Relaxed structures from a DFT study of these cases:
- an As dangling bond (backed by one As, one Ga and one In) with added OH near the interface of Al2O3 on As-terminated In0.5Ga0.5As(001)
- an As dangling bond (backed by one As, one Ga and one In) near the interface of Al2O3 on As-terminated In0.5Ga0.5As(001)

They can include metastable forms and reference structures, such as a clean host or a free molecule. Learned potentials proposed many of the starting structures, and made any amorphous part.

A periodic cell (Al58As56Ga24H4In24O82), relaxed in r2SCAN:
248
Lattice="11.849 0 0 0 11.7451 0 -0.5169 -0.4714 31.2563" pbc="T T T"
As 7.929 2.204 0.191
As 4.17 4.798 0.222
As 8.26 7.88 0.163
As 1.006 0.848 0.265
H 5.288 5.826 0.307
As 10.85 5.06 0.394
As 9.832 9.89 0.387
As 0.853 6.758 0.492
As 3.548 9.454 0.655
In 0.111 2.93 1.527
In 5.926 8.848 1.458
Ga 2.758 11.597 1.597
Ga 8.629 0.26 1.661
In 5.776 3.088 1.687
Ga 9.11 6.104 1.797
Ga 2.746 5.888 1.926
In 11.756 8.786 1.932
As 4.217 1.411 3.014
As 10.215 1.558 3.064
As 7.497 4.554 3.068
As 7.467 10.284 3.069
As 4.336 7.339 3.167
As 1.545 4.26 3.292
As 1.516 10.27 3.315
As 10.224 7.399 3.501
Ga 8.792 2.968 4.547
In 5.832 0.016 4.567
In 11.685 0.016 4.645
Ga 2.955 2.833 4.671
In 5.832 5.837 4.677
Ga 2.932 8.76 4.665
In -0.022 5.763 4.767
Ga 8.764 8.872 4.755
As 7.437 1.475 6.048
As 1.518 1.414 6.118
As 4.279 4.314 6.146
As 10.123 4.346 6.143
As 1.567 7.302 6.15
As 4.273 10.271 6.101
As 7.39 7.349 6.15
As 10.145 10.305 6.181
Ga 2.873 -0.057 7.59
Ga 8.762 0.017 7.59
In -0.09 2.879 7.595
In 5.856 2.86 7.628
Ga 2.887 5.797 7.587
Ga 8.765 5.857 7.591
In -0.088 8.76 7.599
In 5.808 8.8 7.644
As 4.232 1.394 9.085
As 10.145 1.424 9.063
As 1.495 4.364 9.057
As 7.415 4.381 9.078
As 4.218 7.264 9.058
As 10.134 7.301 9.069
As 1.51 10.225 9.072
As 7.423 10.281 9.076
In -0.117 -0.062 10.535
Ga 2.849 2.882 10.518
Ga 8.791 2.9 10.515
In -0.155 5.782 10.537
Ga 2.841 8.697 10.527
Ga 8.769 8.79 10.546
In 5.826 -0.056 10.6
In 5.775 5.807 10.57
As 1.452 1.456 11.979
As 7.432 1.481 12.015
As 4.188 4.31 12.047
As 10.139 4.284 12.04
As 1.43 7.246 11.99
As 7.378 7.299 11.994
As 4.247 10.12 11.98
As 10.151 10.235 12.035
Ga 2.844 -0.099 13.291
Ga 8.708 5.772 13.405
Ga 8.815 0.038 13.476
Ga 2.722 5.733 13.471
In -0.136 8.706 13.509
In -0.121 2.845 13.595
In 5.839 2.895 13.557
In 5.808 8.695 13.587
As 4.18 1.293 14.787
As 1.481 10.305 14.808
As 4.058 7.169 14.919
As 10.021 7.189 14.879
As 7.467 10.32 14.884
As 10.167 1.393 15.139
As 1.431 4.302 15.13
As 7.358 4.472 15.052
Ga 8.83 8.828 16.324
Ga 2.889 8.898 16.267
In 5.669 -0.163 16.361
Ga 2.813 2.567 16.404
Ga 8.726 2.972 16.469
In 11.557 5.811 16.498
In -0.054 -0.194 16.604
In 5.539 5.755 16.576
As 0.801 8.007 17.492
As 6.624 7.996 17.512
H 8.448 0.366 17.738
As 2.141 0.627 17.791
As 7.338 1.401 17.759
As 4.569 3.554 17.761
As 10.693 9.503 17.934
As 4.715 9.636 17.859
As 9.991 4.507 18.231
H 1.146 7.739 18.943
Al 2.98 3.911 19.445
O 1.373 4.616 19.746
O 6.844 5.861 19.816
O 9.552 11.437 19.753
Al -0.196 3.689 19.853
Al 6.887 7.802 19.916
O -0.043 1.897 19.972
Al 8.603 5.673 19.968
Al 1.542 1.007 20.104
Al 7.421 1.713 20.2
O 6.896 9.563 20.223
O 4.447 0.308 20.331
O 8.745 7.443 20.402
Al 10.363 0.98 20.51
O 9.102 2.275 20.518
Al 8.277 10.626 20.549
O 3.779 5.118 20.578
Al 5.561 10.769 20.602
O 2.704 2.46 20.674
O 6.04 2.753 20.714
Al 4.45 1.911 20.802
O 7.06 0.13 20.927
Al 5.439 5.698 20.873
Al 2.084 5.795 21.049
O 5.411 7.465 21.081
O 1.112 -0.178 21.302
O 2.587 7.475 21.418
O 11.09 3.838 21.559
O 8.698 4.91 21.59
O 0.339 6.356 21.589
Al 9.802 8.2 21.675
O -0.359 8.856 21.883
O 9.074 9.817 21.905
Al 9.301 3.274 22.003
Al 4.102 8.264 22.014
O 4.677 9.985 22.006
O 10.465 0.646 22.283
O 6.205 5.082 22.402
Al 1.032 7.805 22.411
Al 0.6 10.368 22.42
O 4.367 2.608 22.521
Al 6.138 3.283 22.47
O 1.915 4.696 22.494
O 7.751 2.494 22.632
Al 0.119 4.95 22.609
Al 2.646 3.134 22.753
Al 7.892 5.845 22.917
O 9.241 7.114 22.997
O 1.869 9.341 23.071
O 1.176 2.332 23.33
Al 9.691 10.767 23.262
Al 11.351 1.73 23.379
O 10.062 2.922 23.646
Al 4.744 10.921 23.574
O 4.062 7.665 23.717
O 5.848 0.694 23.751
O 11.361 10.694 23.885
O 8.423 -0.037 24.017
Al 7.436 1.428 24.017
O 3.486 0.461 24.104
O 1.205 7.199 24.095
O 7.051 6.984 24.243
O 6.086 3.102 24.319
O 11.385 5.101 24.295
Al 4.584 1.89 24.426
O 8.286 4.786 24.365
O 6.078 9.941 24.363
O 3.167 3.256 24.606
Al 8.762 7.655 24.64
Al 2.532 8.494 24.58
O 8.989 9.38 24.556
Al 5.352 7.136 24.784
O 3.708 9.916 24.85
Al 9.919 4.201 24.882
Al 7.648 10.403 24.977
O -0.129 1.343 25.082
Al 6.652 4.592 25.096
Al 1.443 2.347 25.213
O 5.084 5.427 25.259
Al 0.811 5.932 25.316
Al -0.232 -0.358 25.518
Al 2.951 -0.343 25.658
O 7.859 1.597 25.813
Al 3.579 4.561 25.796
O 2.481 5.865 25.937
O 9.522 6.89 25.97
Al 5.245 9.809 25.99
O 1.304 10.708 25.979
O 0.93 3.706 26.195
O 2.399 1.271 26.257
O 4.882 1.939 26.25
O 5.279 8.044 26.309
O 2.186 8.397 26.34
O 9.818 3.357 26.423
O 10.255 -0.086 26.619
Al 9.489 1.538 26.646
O 6.996 10.267 26.6
Al 6.508 2.289 26.729
O 6.794 4.051 26.742
O 0.288 6.602 26.877
O 4.337 11.084 26.869
Al 10.609 7.45 27.2
O 11.125 9.146 27.269
O 3.452 3.812 27.441
Al 1.087 9.517 27.365
Al 3.434 2 27.513
Al 2.095 6.936 27.469
Al 1.037 3.63 27.952
Al 5.159 7.569 28.038
Al 9.626 3.669 28.235
Al 6.713 4.796 28.342
O 3.778 6.486 28.253
O 8.269 8.466 28.328
Al 7.555 10.022 28.269
Al 10.525 10.553 28.296
O 9.288 1.919 28.393
O 6.803 1.984 28.401
O 6.54 6.529 28.422
O 0.401 11.027 28.44
O 1.763 2.086 28.567
O 11.281 4.051 28.646
Al 4.663 11.204 28.634
O 1.625 5.212 28.734
O 1.718 8.388 28.687
O 8.884 11.127 28.726
O 8.422 4.872 28.754
O 10.297 6.714 28.806
O 4.647 9.105 28.76
O 4.355 1.319 28.904
Al 3.547 4.853 28.964
Al 8.396 6.854 29.017
O 6.416 11.163 29.053
Al 7.919 0.812 29.195
O 5.36 4.064 29.194
O 2.908 10.992 29.16
Al 1.489 0.417 29.316
Al -0.196 5.64 29.422
Al 3.02 9.233 29.569
Al 5.589 2.329 29.668
O 10.398 9.531 30.012
H 11.192 9.005 30.188

A periodic cell (Al58As56Ga24H4In24O82), relaxed in r2SCAN:
248
Lattice="11.849 0 0 0 11.7451 0 -0.5169 -0.4714 31.2563" pbc="T T T"
As 7.931 2.189 0.21
As 4.147 4.747 0.194
As 8.269 7.86 0.163
As 1.07 0.85 0.266
H 5.256 5.78 0.337
As 10.72 4.916 0.38
As 9.801 9.89 0.428
As 0.728 6.6 0.462
As 3.54 9.408 0.638
In 5.902 8.794 1.473
Ga 8.588 0.181 1.646
In 0.005 2.848 1.571
Ga 2.762 11.529 1.62
In 5.753 3.034 1.681
Ga 9.088 6.032 1.823
Ga 2.675 5.8 1.884
In 11.737 8.693 1.877
As 4.196 1.364 3.021
As 10.149 1.463 3.091
As 7.447 4.508 3.083
As 4.273 7.262 3.139
As 7.425 10.231 3.09
As 1.497 4.185 3.286
As 1.472 10.193 3.291
As 10.204 7.355 3.5
In 11.656 -0.066 4.647
In 5.797 -0.038 4.581
Ga 8.748 2.916 4.554
Ga 2.895 8.696 4.649
Ga 2.917 2.778 4.671
In 5.775 5.788 4.676
In -0.054 5.708 4.763
Ga 8.733 8.816 4.757
As 1.482 1.353 6.112
As 7.401 1.424 6.057
As 10.089 4.295 6.141
As 1.533 7.248 6.147
As 7.349 7.296 6.144
As 4.23 10.213 6.095
As 4.237 4.262 6.15
As 10.109 10.245 6.192
Ga 2.84 -0.11 7.589
Ga 8.733 -0.03 7.594
In -0.12 2.828 7.588
In 5.822 2.815 7.632
Ga 2.853 5.751 7.59
Ga 8.73 5.81 7.587
In -0.117 8.706 7.603
In 5.776 8.755 7.639
As 4.199 1.346 9.084
As 10.117 1.381 9.063
As 1.462 4.317 9.055
As 7.384 4.339 9.079
As 4.188 7.222 9.057
As 10.1 7.253 9.069
As 1.479 10.177 9.074
As 7.39 10.236 9.075
In -0.141 -0.1 10.535
Ga 2.823 2.841 10.516
Ga 8.766 2.862 10.513
In 11.667 5.74 10.537
Ga 2.816 8.657 10.529
Ga 8.741 8.75 10.544
In 5.799 -0.095 10.601
In 5.749 5.77 10.57
As 1.428 1.419 11.98
As 7.407 1.446 12.013
As 10.114 4.245 12.041
As 4.163 4.272 12.044
As 1.405 7.207 11.99
As 7.351 7.263 11.994
As 4.222 10.084 11.982
As 10.124 10.199 12.031
Ga 2.825 -0.13 13.294
Ga 8.688 5.741 13.402
Ga 8.796 0.008 13.473
Ga 2.703 5.698 13.471
In -0.156 8.677 13.505
In -0.138 2.814 13.597
In 5.821 2.866 13.556
In 5.787 8.665 13.589
As 4.162 1.267 14.788
As 1.458 10.277 14.808
As 4.038 7.137 14.92
As 10.001 7.162 14.873
As 7.448 10.294 14.883
As 10.15 1.364 15.14
As 1.415 4.272 15.132
As 7.341 4.444 15.051
Ga 8.812 8.802 16.318
Ga 2.874 8.876 16.263
In 5.654 -0.185 16.363
Ga 2.798 2.538 16.41
Ga 8.714 2.949 16.468
In 11.543 5.793 16.49
In -0.069 -0.218 16.61
In 5.531 5.735 16.578
As 0.784 7.985 17.491
As 6.608 7.983 17.509
H 8.438 0.346 17.742
As 2.129 0.6 17.795
As 7.33 1.382 17.764
As 4.56 3.533 17.762
As 10.672 9.477 17.93
As 4.693 9.616 17.855
As 9.984 4.504 18.233
H 1.123 7.707 18.942
Al 2.984 3.933 19.445
O 1.379 4.639 19.745
O 9.573 -0.289 19.752
O 6.852 5.879 19.819
Al -0.19 3.711 19.856
Al 6.894 7.823 19.912
O -0.03 1.921 19.974
Al 8.61 5.691 19.967
Al 1.551 1.025 20.105
Al 7.439 1.727 20.201
O 6.909 9.589 20.207
O 4.478 0.336 20.316
O 8.752 7.463 20.401
Al 10.379 1 20.512
O 9.117 2.294 20.522
Al 8.296 10.645 20.545
O 3.789 5.144 20.57
Al 5.585 10.798 20.611
O 2.715 2.479 20.665
O 6.065 2.776 20.709
Al 4.469 1.943 20.78
O 7.085 0.148 20.942
Al 5.448 5.723 20.876
Al 2.092 5.822 21.044
O 5.421 7.491 21.081
O 1.121 -0.152 21.309
O 2.595 7.502 21.413
O 11.104 3.86 21.564
O 8.712 4.93 21.59
O 0.348 6.377 21.591
Al 9.813 8.222 21.671
O -0.349 8.88 21.879
O 9.085 9.839 21.907
Al 9.316 3.294 22.006
Al 4.109 8.294 22.007
O 4.69 10.014 22.005
O 10.479 0.669 22.285
O 6.218 5.105 22.402
Al 1.041 7.829 22.408
Al 0.605 10.392 22.422
O 4.385 2.636 22.506
Al 6.155 3.304 22.465
O 1.935 4.727 22.492
O 7.769 2.519 22.637
Al 0.136 4.971 22.615
Al 2.667 3.164 22.743
Al 7.909 5.866 22.914
O 9.255 7.138 22.994
O 1.88 9.366 23.065
O 1.194 2.371 23.316
Al 9.699 10.791 23.267
Al 11.373 1.757 23.371
Al 4.756 10.952 23.573
O 10.079 2.943 23.651
O 4.071 7.694 23.71
O 5.863 0.723 23.752
O 11.37 10.711 23.89
O 8.435 -0.01 24.025
Al 7.451 1.457 24.025
O 3.5 0.492 24.102
O 1.208 7.228 24.096
O 7.064 7.007 24.238
O 6.1 3.13 24.316
O 11.398 5.126 24.301
Al 4.602 1.918 24.424
O 8.305 4.813 24.366
O 6.088 9.971 24.36
O 3.187 3.282 24.599
Al 8.772 7.683 24.633
Al 2.542 8.524 24.572
O 8.997 9.407 24.552
Al 5.363 7.163 24.774
O 3.717 9.946 24.845
Al 9.935 4.219 24.888
Al 7.657 10.428 24.979
O -0.088 1.364 25.064
Al 6.665 4.624 25.087
Al 1.466 2.374 25.203
O 5.094 5.455 25.247
Al 0.818 5.966 25.322
Al -0.213 -0.327 25.517
Al 2.964 -0.313 25.657
O 7.875 1.631 25.824
Al 3.592 4.59 25.786
O 2.494 5.895 25.93
O 9.532 6.936 25.971
Al 5.252 9.835 25.985
O 1.32 10.738 25.986
O 4.903 1.966 26.248
O 0.957 3.733 26.191
O 2.42 1.303 26.256
O 5.286 8.071 26.297
O 2.193 8.425 26.327
O 9.843 3.39 26.439
O 10.285 -0.034 26.618
O 7.003 10.268 26.6
Al 9.5 1.576 26.672
Al 6.525 2.329 26.733
O 6.806 4.091 26.736
O 0.298 6.631 26.896
O 4.35 11.113 26.866
Al 10.615 7.502 27.197
O 11.135 9.191 27.273
O 3.478 3.841 27.432
Al 1.099 9.545 27.371
Al 3.459 2.03 27.506
Al 2.138 6.969 27.456
Al 1.071 3.661 27.946
Al 5.189 7.605 28.027
O 3.821 6.514 28.239
Al 9.664 3.715 28.264
Al 6.744 4.846 28.329
Al 7.569 10.062 28.269
Al 10.533 10.591 28.307
O 6.819 2.032 28.408
O 9.311 1.969 28.419
O 6.586 6.584 28.395
O 8.341 8.531 28.381
O 0.418 11.063 28.445
O 1.786 2.119 28.568
O 11.325 4.114 28.649
Al 4.681 11.239 28.63
O 8.448 4.919 28.742
O 1.674 5.267 28.697
O 1.757 8.407 28.672
O 8.882 11.191 28.667
O 10.317 6.756 28.795
O 4.673 9.137 28.753
O 4.374 1.356 28.901
Al 3.591 4.883 28.95
Al 8.433 6.893 29.019
O 6.428 11.199 29.052
Al 7.928 0.855 29.198
O 5.391 4.118 29.19
O 2.934 11.019 29.167
Al 1.518 0.447 29.309
Al -0.108 5.74 29.317
Al 3.045 9.255 29.564
Al 5.6 2.376 29.675
O 10.475 9.764 30.138
H 11.193 10.253 30.622

A periodic cell (Al58As56Ga24H4In24O82), relaxed in r2SCAN:
248
Lattice="11.849 0 0 0 11.7451 0 -0.5169 -0.4714 31.2563" pbc="T T T"
As 7.927 2.307 0.155
As 4.103 4.754 0.19
As 1.1 0.914 0.27
As 8.036 7.689 0.27
As 10.609 4.847 0.392
H 5.194 5.797 0.389
As 0.601 6.541 0.472
As 3.439 9.345 0.613
As 9.175 9.751 1.084
In 5.73 8.646 1.53
Ga 8.471 0.358 1.577
In 11.805 2.827 1.586
Ga 2.692 11.461 1.608
In 5.677 3.028 1.667
Ga 2.574 5.75 1.873
Ga 8.977 5.918 1.886
In 11.569 8.632 1.876
As 4.18 1.28 2.992
As 10.097 1.414 3.112
As 7.372 4.414 3.143
As 7.497 10.001 3.054
As 4.16 7.164 3.186
As 1.473 4.108 3.305
As 1.372 10.118 3.255
As 10.164 7.203 3.556
In 5.791 -0.052 4.585
Ga 8.714 2.858 4.588
Ga 2.802 8.636 4.643
Ga 2.894 2.683 4.676
In 5.705 5.716 4.71
In 11.589 11.586 4.651
In -0.058 5.602 4.812
Ga 8.714 8.64 4.847
As 4.215 10.137 6.049
As 1.44 1.264 6.099
As 7.403 1.343 6.083
As 4.187 4.174 6.17
As 10.061 4.213 6.177
As 1.492 7.187 6.177
As 7.291 7.18 6.204
As 10.071 10.152 6.216
In 5.79 2.738 7.644
In 11.714 2.743 7.605
Ga 2.82 5.684 7.609
Ga 8.702 5.719 7.627
In 11.702 8.639 7.638
Ga 2.825 11.57 7.574
Ga 8.718 11.623 7.629
In 5.733 8.694 7.652
As 4.168 1.275 9.086
As 10.099 1.307 9.077
As 1.431 4.252 9.065
As 7.355 4.253 9.097
As 4.158 7.158 9.067
As 10.066 7.185 9.088
As 1.472 10.115 9.072
As 7.351 10.168 9.09
Ga 2.801 2.784 10.522
Ga 8.75 2.793 10.527
Ga 2.796 8.6 10.541
In -0.145 11.584 10.544
In 5.774 -0.149 10.616
In 5.729 5.714 10.578
In 11.645 5.682 10.551
Ga 8.712 8.69 10.558
As 1.409 1.37 11.985
As 7.386 1.393 12.019
As 4.143 4.218 12.043
As 10.093 4.188 12.045
As 1.384 7.154 11.993
As 7.325 7.211 12.002
As 4.2 10.03 11.988
As 10.102 10.148 12.026
Ga 2.812 -0.172 13.298
Ga 8.674 5.694 13.402
Ga 8.784 -0.033 13.475
Ga 2.689 5.65 13.471
In -0.174 8.636 13.5
In -0.152 2.77 13.605
In 5.81 2.829 13.561
In 5.772 8.626 13.601
As 4.152 1.232 14.781
As 1.431 10.243 14.796
As 4.019 7.098 14.911
As 9.982 7.129 14.86
As 7.431 10.267 14.88
As 7.329 4.413 15.049
As 10.132 1.329 15.142
As 1.399 4.237 15.128
Ga 2.861 8.852 16.24
Ga 8.793 8.77 16.306
In 5.643 -0.204 16.371
Ga 2.791 2.507 16.404
Ga 8.702 2.926 16.473
In 11.534 5.774 16.476
In -0.082 -0.245 16.611
In 5.524 5.717 16.573
As 0.77 7.965 17.477
As 6.591 7.975 17.493
As 4.558 3.522 17.736
H 8.427 0.332 17.751
As 2.124 0.566 17.775
As 7.318 1.369 17.776
As 4.66 9.591 17.829
As 10.653 9.45 17.915
As 9.977 4.513 18.223
H 1.103 7.683 18.929
Al 3.001 3.975 19.419
O 9.619 -0.237 19.727
O 1.397 4.689 19.722
Al -0.171 3.763 19.843
O 6.866 5.927 19.802
O -0.006 1.976 19.945
Al 6.914 7.878 19.896
Al 8.621 5.734 19.953
Al 1.564 1.066 20.071
Al 7.46 1.774 20.214
O 6.939 9.653 20.172
O 4.54 0.368 20.299
O 8.769 7.507 20.382
Al 10.408 1.057 20.499
O 9.139 2.346 20.507
O 3.81 5.198 20.525
Al 8.347 10.692 20.522
O 2.738 2.506 20.583
O 6.075 2.818 20.691
Al 5.654 10.862 20.668
Al 4.48 1.98 20.753
Al 5.461 5.785 20.854
O 7.148 0.194 20.969
Al 2.118 5.877 21.013
O 5.444 7.554 21.065
O 1.146 -0.106 21.28
O 2.628 7.55 21.394
O 11.127 3.917 21.549
O 8.73 4.98 21.575
O 0.377 6.423 21.573
Al 9.848 8.262 21.649
O -0.31 8.916 21.844
O 9.131 9.879 21.875
Al 9.34 3.346 21.994
Al 4.134 8.352 22.003
O 4.745 10.064 22.031
O 10.51 0.74 22.267
Al 6.153 3.366 22.442
O 6.228 5.168 22.378
Al 1.073 7.875 22.386
Al 0.634 10.436 22.393
O 4.374 2.699 22.468
O 1.977 4.8 22.471
O 7.776 2.593 22.611
Al 0.172 5.017 22.602
Al 2.689 3.243 22.757
Al 7.922 5.921 22.895
O 9.275 7.186 22.977
O 1.922 9.415 23.035
O 1.213 2.462 23.286
Al 9.719 10.831 23.254
Al 11.409 1.81 23.364
O 10.103 2.994 23.641
Al 4.787 11.012 23.594
O 5.853 0.807 23.674
O 4.099 7.75 23.704
O 11.402 10.747 23.839
O 8.411 0.025 23.931
Al 7.456 1.489 23.958
O 3.513 0.538 24.117
O 1.232 7.285 24.079
O 7.079 7.069 24.224
O 6.075 3.208 24.281
O 8.314 4.869 24.348
O 11.429 5.179 24.292
Al 4.614 1.973 24.407
O 6.143 10.1 24.415
O 9.033 9.459 24.522
O 3.206 3.33 24.598
Al 8.794 7.741 24.615
Al 2.567 8.585 24.554
Al 5.383 7.217 24.776
Al 9.95 4.282 24.862
O 3.751 9.991 24.854
O 0.014 1.392 25.028
Al 7.747 10.515 25.028
Al 6.673 4.674 25.067
Al 1.511 2.404 25.2
O 5.105 5.515 25.248
Al 0.83 6.043 25.313
Al -0.247 -0.284 25.485
Al 2.974 -0.282 25.666
O 7.844 1.703 25.743
Al 3.609 4.639 25.789
O 2.502 5.937 25.931
O 9.552 6.997 25.96
Al 5.315 9.887 26.006
O 1.303 10.78 25.972
O 4.923 2.004 26.231
O 0.988 3.743 26.206
O 10.085 0.039 26.256
O 2.453 1.332 26.275
O 5.314 8.12 26.307
O 2.194 8.471 26.3
O 9.841 3.453 26.406
Al 9.479 1.628 26.564
O 7.096 10.261 26.642
Al 6.539 2.378 26.706
O 6.809 4.141 26.719
O 0.311 6.666 26.908
O 4.393 11.146 26.882
Al 10.613 7.524 27.224
O 3.517 3.877 27.429
Al 2.162 7.03 27.44
O 11.148 9.197 27.39
Al 1.099 9.594 27.354
Al 3.5 2.059 27.506
Al 1.09 3.665 27.953
Al 5.22 7.65 28.039
Al 9.68 3.727 28.231
O 3.843 6.556 28.239
O 9.344 1.972 28.338
Al 6.758 4.884 28.315
Al 7.717 10.079 28.297
O 6.88 2.056 28.37
O 6.613 6.622 28.409
O 0.453 11.102 28.444
O 8.415 8.527 28.486
O 1.84 2.147 28.59
O 1.807 8.459 28.645
Al 4.76 11.261 28.639
O 11.339 4.113 28.656
O 8.458 4.922 28.749
O 1.693 5.277 28.709
O 10.327 6.729 28.805
O 4.725 9.185 28.784
Al 10.682 10.343 28.761
O 9.063 11.165 28.752
O 4.439 1.382 28.888
Al 3.605 4.917 28.94
O 6.546 11.241 29.032
Al 8.029 0.86 29.144
Al 8.458 6.884 29.086
O 5.416 4.151 29.196
O 3 11.069 29.207
Al 1.559 0.473 29.31
Al -0.078 5.745 29.294
Al 5.665 2.407 29.626
Al 3.075 9.3 29.56
O 10.746 9.566 30.332
H 11.22 10.184 30.922

A periodic cell (Al58As56Ga24H4In24O82), relaxed in HSE06:
248
Lattice="11.849 0 0 0 11.7451 0 -0.5169 -0.4714 31.2563" pbc="T T T"
As 7.939 2.194 0.202
As 4.169 4.757 0.193
As 8.282 7.881 0.172
As 1.073 0.852 0.272
H 5.275 5.792 0.333
As 10.736 4.922 0.375
As 9.817 9.891 0.447
As 0.732 6.6 0.454
As 3.537 9.397 0.644
In 5.905 8.813 1.476
Ga 8.595 0.183 1.644
In 0.015 2.856 1.57
Ga 2.775 11.535 1.619
In 5.76 3.037 1.673
Ga 9.099 6.036 1.819
Ga 2.686 5.811 1.875
In 11.758 8.688 1.877
As 4.21 1.371 3.02
As 10.161 1.471 3.087
As 7.451 4.509 3.073
As 4.287 7.272 3.134
As 7.425 10.239 3.092
As 1.501 4.198 3.278
As 1.479 10.199 3.287
As 10.219 7.359 3.495
In 11.663 -0.061 4.641
In 5.804 -0.031 4.584
Ga 8.757 2.923 4.551
Ga 2.903 8.703 4.649
Ga 2.921 2.787 4.667
In 5.784 5.794 4.668
In -0.045 5.715 4.762
Ga 8.74 8.82 4.753
As 1.482 1.36 6.109
As 7.404 1.433 6.057
As 4.247 4.272 6.144
As 10.101 4.304 6.139
As 1.534 7.257 6.148
As 7.352 7.3 6.14
As 4.239 10.223 6.096
As 10.12 10.253 6.187
Ga 2.844 -0.1 7.59
Ga 8.739 -0.022 7.593
In -0.114 2.836 7.587
In 5.827 2.826 7.628
Ga 2.86 5.759 7.59
Ga 8.737 5.817 7.587
In -0.112 8.716 7.602
In 5.783 8.761 7.635
As 4.209 1.358 9.083
As 10.128 1.39 9.064
As 1.463 4.325 9.055
As 7.385 4.347 9.079
As 4.199 7.232 9.057
As 10.11 7.263 9.07
As 1.478 10.186 9.075
As 7.393 10.242 9.074
In -0.136 -0.091 10.538
Ga 2.828 2.852 10.519
Ga 8.769 2.869 10.515
In -0.175 5.752 10.537
Ga 2.821 8.668 10.531
Ga 8.747 8.759 10.547
In 5.805 -0.086 10.596
In 5.754 5.779 10.569
As 1.428 1.429 11.983
As 7.407 1.451 12.015
As 4.173 4.284 12.049
As 10.123 4.257 12.041
As 1.408 7.216 11.994
As 7.35 7.273 11.996
As 4.232 10.096 11.982
As 10.133 10.208 12.036
Ga 2.833 -0.117 13.296
Ga 8.689 5.748 13.404
Ga 8.799 0.015 13.478
Ga 2.71 5.71 13.478
In -0.149 8.687 13.509
In -0.136 2.826 13.596
In 5.824 2.873 13.558
In 5.79 8.675 13.589
As 4.168 1.281 14.797
As 1.466 10.284 14.809
As 4.048 7.154 14.928
As 10.008 7.172 14.873
As 7.441 10.302 14.888
As 10.158 1.376 15.14
As 1.411 4.285 15.135
As 7.339 4.451 15.055
Ga 8.814 8.812 16.313
Ga 2.877 8.888 16.274
In 5.656 -0.171 16.368
Ga 2.797 2.557 16.417
Ga 8.72 2.961 16.474
In 11.544 5.806 16.493
In -0.054 -0.201 16.597
In 5.53 5.742 16.579
As 0.773 8.004 17.483
As 6.603 7.991 17.512
H 8.45 0.351 17.737
As 2.143 0.601 17.795
As 7.338 1.384 17.763
As 4.574 3.536 17.766
As 10.68 9.5 17.908
As 4.711 9.625 17.857
As 9.997 4.505 18.237
H 1.108 7.725 18.933
Al 2.993 3.921 19.456
O 9.564 -0.291 19.759
O 1.389 4.625 19.757
O 6.857 5.88 19.828
Al -0.181 3.699 19.866
Al 6.893 7.817 19.917
O -0.03 1.908 19.98
Al 8.615 5.69 19.972
Al 1.549 1.007 20.11
Al 7.441 1.715 20.204
O 6.909 9.58 20.22
O 4.472 0.321 20.329
O 8.756 7.46 20.404
Al 10.377 0.992 20.519
O 9.117 2.287 20.527
O 3.797 5.135 20.578
Al 8.291 10.641 20.55
Al 5.58 10.785 20.614
O 2.725 2.467 20.681
O 6.066 2.759 20.718
Al 4.475 1.925 20.793
O 7.076 0.138 20.938
Al 5.454 5.716 20.882
Al 2.1 5.808 21.057
O 5.421 7.48 21.091
O 1.105 -0.172 21.308
O 2.597 7.49 21.421
O 11.112 3.847 21.571
O 8.721 4.92 21.59
O 0.361 6.356 21.603
Al 9.797 8.219 21.683
O -0.361 8.855 21.893
O 9.086 9.84 21.91
Al 9.321 3.284 22.01
Al 4.109 8.284 22.015
O 4.688 10.004 22.012
O 10.48 0.661 22.29
O 6.228 5.09 22.404
Al 1.04 7.811 22.415
Al 0.589 10.374 22.422
O 4.394 2.621 22.516
Al 6.161 3.289 22.472
O 1.947 4.712 22.498
O 7.772 2.507 22.643
Al 0.152 4.95 22.624
Al 2.675 3.147 22.735
Al 7.914 5.841 22.916
O 9.217 7.138 22.997
O 1.865 9.352 23.067
O 1.2 2.367 23.31
Al 9.691 10.783 23.278
Al 11.383 1.749 23.364
O 10.088 2.93 23.649
Al 4.752 10.944 23.58
O 4.065 7.692 23.718
O 5.866 0.716 23.77
O 11.361 10.701 23.896
O 8.429 -0.019 24.037
Al 7.452 1.453 24.035
O 3.507 0.484 24.108
O 1.209 7.215 24.101
O 6.109 3.128 24.323
O 11.405 5.112 24.308
O 7.048 6.949 24.281
Al 4.605 1.912 24.431
O 8.319 4.795 24.363
O 6.073 9.958 24.364
O 8.97 9.392 24.547
O 3.186 3.27 24.597
Al 8.752 7.668 24.644
Al 2.532 8.517 24.574
Al 5.34 7.146 24.789
O 3.707 9.94 24.849
Al 9.943 4.198 24.886
O -0.068 1.357 25.05
Al 7.639 10.42 24.976
Al 6.663 4.647 25.074
Al 1.479 2.369 25.196
O 5.07 5.439 25.245
Al 0.816 5.963 25.333
Al -0.207 -0.323 25.517
Al 2.964 -0.318 25.661
O 7.876 1.633 25.827
Al 3.574 4.576 25.79
O 2.489 5.891 25.941
O 9.535 6.948 25.975
Al 5.242 9.823 25.989
O 1.319 10.737 25.994
O 0.972 3.725 26.189
O 2.425 1.297 26.255
O 4.902 1.974 26.251
O 5.274 8.061 26.305
O 2.176 8.421 26.324
O 9.849 3.38 26.441
O 10.302 -0.018 26.622
O 6.992 10.252 26.597
Al 9.494 1.576 26.683
Al 6.525 2.351 26.718
O 6.806 4.111 26.725
O 0.295 6.627 26.909
O 4.348 11.107 26.865
Al 10.613 7.505 27.204
O 11.131 9.194 27.288
O 3.466 3.835 27.439
Al 1.095 9.544 27.377
Al 3.458 2.024 27.506
Al 2.138 6.972 27.458
Al 1.083 3.657 27.943
Al 5.186 7.601 28.037
O 3.816 6.513 28.247
Al 9.665 3.715 28.267
Al 6.744 4.848 28.325
Al 7.567 10.06 28.262
Al 10.534 10.603 28.305
O 6.819 2.04 28.392
O 9.306 1.973 28.423
O 6.582 6.584 28.409
O 8.332 8.531 28.391
O 0.42 11.056 28.455
O 1.789 2.11 28.568
O 11.33 4.111 28.638
Al 4.684 11.24 28.625
O 8.877 11.195 28.643
O 8.447 4.921 28.738
O 1.675 5.258 28.704
O 1.767 8.412 28.668
O 10.314 6.754 28.796
O 4.679 9.136 28.757
O 4.378 1.354 28.898
Al 3.588 4.881 28.95
Al 8.43 6.894 29.025
O 6.431 11.202 29.043
Al 7.918 0.854 29.183
O 5.393 4.117 29.183
O 2.942 11.019 29.173
Al 1.523 0.442 29.313
Al -0.106 5.735 29.304
Al 3.052 9.257 29.566
Al 5.605 2.376 29.659
O 10.442 9.804 30.169
H 11.16 10.299 30.639
